Crystal	System	Theory	Remark	Total in-plane IR intensity per cell (both components added) [km/mol]
hydroxylated α-cristobalite SiO2(101) (single silanols, 4.9 OH/nm²)	band of the symmetric C-H stretch of CH3 bonded to N (6 modes per cell) at the reacting site after the step Ge-O-H* + Hf(NMe2)4 → Ge-O-Hf(NMe2)3* + HNMe2 (earlier: GeCl4 binds at O-H and loses Cl as HCl, then H2O replaces the grafted group's Cl with OH, releasing HCl (three times)), 1.6 nm² per periodic cell	DFT-PBEsol	not checked against measurements; the product may have lower forms; rough, from few k-points	510